First-principles data

We ran r²SCAN on S substituting for Te (next to 3 Sb) in GeSb2Te4 in R3m (1 in 16) and found that its cell length a is 4.231 angstrom, its c lattice constant is 43.42 angstrom, its mean distance between the dopant and its 3 nearest neighbours is 2.683 angstrom and its relative change in volume per atom is -0.871 %.
We ran r²SCAN on a (001) film of CuAsS (about 11 Å thick, with Li for the outermost As) and found that its calculated lowest direct band-gap energy E_dir is 0.230 eV.
We ran r²SCAN on a (11-20) slab of potassium zinc arsenide (K4ZnAs2) in R-3m (thickness t = 8.5 Å) and found that its electron affinity is 2.3 eV.
We ran PBE on a (11-20) slab of cobalt copper silicide (CoCuSi4) in R-3m (thickness t = 7.7 Å) and found that its D(E) averaged from about 0.2 eV below to about 0.2 eV above E_F is 0.323 states/eV per atom.
When a sheet of VSnSe4 in C2/m (1 layer) is calculated with PBE+D3(BJ), the electron work function is 5.4 eV.
We ran r2SCAN+D3(BJ) on a (100) slab of strontium silver silicide (SrAg2Si2) in I4/mmm (thickness t = 4.4 Å) (remark: doubtful) and found that its D(E) averaged from about 0.2 eV below to about 0.2 eV above E_F is 0.688 states/eV per atom.
When ordered CuIn0.25Ga0.25Al0.5O2 in P2/m is calculated with MACE-MPA-0+D3(BJ) (machine-learned potential), the transverse elastic wave velocity in the polycrystal is 3.134 km/s and the Debye temperature from elastic constants is 466.3 K.
When neutral interstitial H in half-Heusler LaPtBi (vs. pure elements, 24 atoms/cell) is calculated with rev-vdW-DF2 (remark: doubtful: it includes the strain energy of another functional's geometry), the formation energy is 0.7 eV.
We ran LDA on ordered Hf0.5Zr0.5BrCl3 in P1 and found that its calculated energy gap is 3.1 eV.
When the (100) surface of CsScF4 in I-4m2 (12.2 Å film) is calculated with optB88-vdW, the valence band maximum below the vacuum level is 8.0 eV.
We ran HSE06 on NaLiTaNbO6 in R3 (remark: doubtful: it includes the strain energy of another functional's geometry) and found that its formation energy referenced to the R3 phases of Li2TaNbO6 and Na2TaNbO6 is 17.90 meV atom⁻¹.
When a (10-10)-oriented wurtzite LiBr surface (thickness t = 10.7 Å) is calculated with PBEsol, the electron affinity is 2.2 eV.
When P at the Se position in thallium vanadium selenide (Tl3VSe4) in I-43m (sublattice concentration 1/16) is calculated with PBEsol, the substitutional energy is 2.2 eV.
When a (110) slab of tin selenide (SnSe2) in I-42d (thickness t = 22.3 Å) is calculated with PBE, the valence band maximum below the vacuum level is 6.1 eV.
We ran PBE on ZrSnSi2O8 in Immm and found that its compression modulus is 226 GPa.
We ran optB88-vdW on P at the S position (site 5 of 6) in ordered W0.5Mo0.5S1.5Te0.5 in P3m1 (sublattice concentration 1/18) and found that its calculated HOMO-LUMO gap is 0.000 eV.
We ran r2SCAN+D3(BJ) on a nanosheet of lead mercury telluride (PbHgTe2) in R3m (3 monolayers) (remark: doubtful) and found that its electron affinity is 4.7 eV.
We ran PBE on VTaC2 in R-3m and found that its D(E) averaged from about 0.2 eV below to about 0.2 eV above E_F is 0.417 states/eV per atom and its average v_F is 4.832 10⁵ m/s.
We ran PBEsol on Cd at the In position in copper indium selenide (CuInSe2) in P3m1 (25% Cd-doped, at a (0001) biaxial strain of +1% (ordered structure's axes)) and found that its cell length a is 4.108 angstrom, its c lattice constant is 6.706 angstrom, its mean distance between the dopant and its 4 nearest neighbours is 2.647 angstrom and its relative change in volume per atom is 0.379 %.
When Si substituting for B in WB4 in Immm (under +1.5% of biaxial strain in the (001) plane, 1 in 32) is calculated with PBEsol, the D(E) averaged from about 0.4 eV below to about 0.4 eV above E_F is 0.116 states/eV per atom.
We ran PBE+D3(BJ) on ordered Hf0.5Ti0.5Br3Cl in P2 and found that its formation energy referenced to the P2 phases of HfTiCl8 and HfTiBr8 is 4.117 meV atom⁻¹.
When Si5C3 in P3m1 is calculated with PBE, the crystallographic density D_x is 2.960 g cm⁻³, the average nearest-neighbor distance is 1.909 angstrom, the cell length a is 3.207 angstrom, the c lattice constant is 11.12 angstrom, the mean nearest-neighbour (NN) distance of carbon for a coordination number of 4 is 1.935 angstrom and the mean nearest-neighbour (NN) distance of silicon for a coordination number of 4 is 2.067 angstrom.
We ran PBE on magnesium copper oxide (MgCu2O3) in Pmmn and found that its net magnetic moment μ is 0.0 Bohr magnetons per atom.
When a nanosheet of ordered Sn0.5Si0.5STe in Pm (2 monolayers) is calculated with LDA, the cleavage energy is 0.2 J/m².